First-principles data

rhombohedral bismuth telluride
functional: r2SCAN+rVV10
elastic compliance sum S11 + S12 at 0 K: 14.9 1/TPa
S13 at 0 K: -8.58 1/TPa
S33 at 0 K: 41.6 1/TPa